| Formula | Space group | Theory | Debye temperature [K] | experiment |
|---|---|---|---|---|
| cubic yttria | - | HSE06+D3 | 497 | Debye temperature 465 K (cubic, single crystal) |
| rhombohedral Bi | R-3m | PBE0 | 131 | Debye temperature 119 K (low-temperature value) |
| zeta-Fe2N-type divanadium carbide | - | PBE0 | 752 | V2C (phase not stated): Debye temperature 490 K (calorimetric, low-temperature specific heat) |
| Ca$_3$Al$_2$Si$_3$O$_{12}$ garnet | - | PBE0 | 825 | Debye temperature 824 K (grossular garnet, 300 K) |